Computed values

N,N'-dimethylacetamidinate adlayer on the (111) surface of nickel, 1.32 nm² cell, Me-amd: N,N'-dimethylacetamidinate
functional: rev-vdW-DF2
remark: a forced packing, past saturation
WF at 4.5 per nm²: 2.37 eV
average net Bader charge on each adsorbate at 4.5 nm^-2: -0.51 e

cubic Mo [Im$\bar{3}$m], suspended (110)-oriented film, 1.78 nm in thickness,, 8 atomic layers thick, top surface covered by an ordered hydrogen overlayer at 7.1 atoms nm⁻²
functional: RPBE on rescaled r2SCAN geometries
remark: this method missed its lab check on elements' work functions
mean work function φ (upper and lower surfaces): 4.40 eV